Calculated properties

We ran rVV10 on an ultrathin sheet of ReWTaS6 [Cm, No. 8] (thickness 1 layer) and found that its E_f is -0.85 eV atom⁻¹.
We ran DFT (r2SCAN) on NiSrSi2 [R3m, No. 160] and found that its E_f is -0.51 eV atom⁻¹.
We ran DFT (PBEsol) on BaCdBiF [P4/nmm] and found that its E_f is -1.75 eV atom⁻¹.
When MnHf2O3 [P-62c, No. 190] is calculated with hybrid DFT (HSE06), the E_f is -2.28 eV atom⁻¹.